Task: estimate the DFT-r2SCAN result for the F-43m InP host with nitrogen incorporated at 3.12% of the phosphorus lattice positions (6.1×10²⁰ cm⁻³) (periodic array of neutral dopants, at the undoped r2SCAN+rVV10 lattice, site symmetry -43m) (remark: not checked against measurements).
Answer: mean nearest-neighbour distance of nitrogen 2.252 Å, N offset from the regular lattice position 0.00 Å and ⟨dNN⟩ of the replaced atom in the pure host 2.549 Å